- Sn3Hg3Se2Te4 [C2/m], ordering with C2/m symmetry, 50% of pairs unlike: r2SCAN ΔH_f -0.2 eV/atom
- HfNb2Si2C5 [P3m1]: LDA (remark: doubtful: it includes the strain energy of another functional's geometry) ΔH_f 0.1 eV/atom
- K2LiRhF6 [Fm-3m]: LDA ΔH_f -2.6 eV/atom
- Mg2IrRhZn4 [Amm2]: vdW-DF-cx (remark: doubtful: it includes the strain energy of another functional's geometry) ΔH_f -0.2 eV/atom
- Ta2NbVO10 [Cm]: PBEsol ΔH_f -2.7 eV/atom
- CoIr3Ge2 [P3m1]: r2SCAN (remark: doubtful: it includes the strain energy of another functional's geometry) ΔH_f -0.1 eV/atom
- BaIr2Ga5 [Immm]: HSE06 (remark: doubtful: it includes the strain energy of another functional's geometry) ΔH_f -0.6 eV/atom
- GeBi2S2Te2 [Pmm2]: optB86b-vdW (remark: doubtful: it includes the strain energy of another functional's geometry) ΔH_f -0.2 eV/atom
- CdAuSb [P63mc]: MACE-MPA-0 (machine-learned potential) ΔH_f -0.1 eV/atom
- Hf3Zr2TiAg6 [Cmm2]: PET-MAD-S 1.6 (machine-learned potential) ΔH_f -0.1 eV/atom
- Ba3Bi2C7 [I4/mmm]: r2SCAN ΔH_f 2.0 eV/atom
- BeCu2SnTe4 [I-4]: PBEsol ΔH_f -0.2 eV/atom
- ScNi7O12 [Im-3]: PBEsol (remark: doubtful) ΔH_f -1.2 eV/atom
- AlSBr [P3m1]: rev-vdW-DF2 ΔH_f -1.3 eV/atom
- SnZr2Te3Se3 [P3m1]: r2SCAN+D3(BJ) (remark: doubtful: it includes the strain energy of another functional's geometry) ΔH_f -1.0 eV/atom
- Sc2TiBiO6 [R3]: PBEsol ΔH_f -2.8 eV/atom
- Rb2Sc2Bi2S [I4/mmm]: WC (remark: doubtful: it includes the strain energy of another functional's geometry) ΔH_f -1.1 eV/atom
- La2Mn3ZnSi4 [P-4m2]: SevenNet-l3i5 (machine-learned potential) ΔH_f -0.5 eV/atom
- TiZnIn [P63/mmc]: HSE06 ΔH_f -0.1 eV/atom
- CsNa2OCl [P4/mbm]: HSE06 (remark: doubtful: it includes the strain energy of another functional's geometry) ΔH_f -1.4 eV/atom
- Rb3RhH6 [Fm-3m]: HSE06 ΔH_f -0.4 eV/atom
- C6H12N4O8Si [P-1]: PBEsol+D3(BJ) (remark: doubtful: it includes the strain energy of another functional's geometry) ΔH_f -0.4 eV/atom
- Hf2RuPdP2 [Ama2]: r2SCAN ΔH_f -0.9 eV/atom
- ordered Ag4Al1.5Ga1.5 [Pm], ordering with Pm symmetry, 29% of pairs unlike: HSE06 (remark: doubtful: it includes the strain energy of another functional's geometry) ΔH_f 0.0 eV/atom
- Ba4PtTeI2 [P2/m]: MACE-MPA-0 (machine-learned potential) ΔH_f -1.4 eV/atom
- NaGaCl3Br [Cm], ordering with Cm symmetry, 44% of pairs unlike: MACE-MPA-0 (machine-learned potential) (remark: doubtful: it relaxed to a cell whose proportions differ from the given one's by over 8%) ΔH_f -1.5 eV/atom
- In2SiSTe2 [I4mm]: PET-OMat-S (machine-learned potential) ΔH_f -0.2 eV/atom
- TiMn2P2 [I4/mmm]: optPBE-vdW ΔH_f -0.6 eV/atom
- HfSn4S7Se3 [P3m1]: SOGGA (remark: doubtful: it includes the strain energy of another functional's geometry) ΔH_f -0.6 eV/atom
- La3SnO2 [I4/mmm]: PBEsol ΔH_f -2.3 eV/atom
- CsPbBr3 [R-3c]: SevenNet-0 (machine-learned potential) ΔH_f -1.4 eV/atom
- VIrCoNi [Pmmm]: MACE-MPA-0 (machine-learned potential) ΔH_f -0.3 eV/atom